When monoclinic Na₂Bi(CO₃)(PO₄) (space group P2₁/m, #11) is calculated with DFT-r2SCAN, the C–O nearest-neighbor distance is 1.24 Å, the P–O nearest-neighbor distance is 1.52 Å, the Bi–O nearest-neighbor distance is 2.26 Å and the Na–O nearest-neighbor distance is 2.30 Å.